Calculated properties

[r2SCAN+SOC] Pd4Ge (P4/nbm), in the unit cell of Au4Ge (remark: doubtful): DOS near EF (about ±0.2 eV) = 0.457 states/eV per atom
[LDA] AlZnMg2 (Amm2): DOS near EF (about ±0.2 eV) = 0.369 states/eV per atom, average vF = 9.311 10⁵ m/s, relative energy vs. the P63/mmc polymorph = -55.44 meV per atom